Computed values

When a Zn atom (bonded to 5 O at 2.00 to 2.27 Å) (the lower in coupling of 2 such) in reduced-density amorphous InGaZnO₄ (ρ = 5.24 g cm⁻³) (defect-free, quenched sample 6) is calculated with HSE06 on r2SCAN geometries (remark: such values missed their lab check; a learned potential made the glass), the nuclear quadrupole coupling constant C_Q of ⁶⁷Zn is -10.8 MHz.